DFT results

formula & space group & system & method & calculated band gap [eV] \\
\hline
CdZn3S3Se & No. 160 & +2% isotropic strain within the (0001) plane & HSE06@PBE & 2.33 \\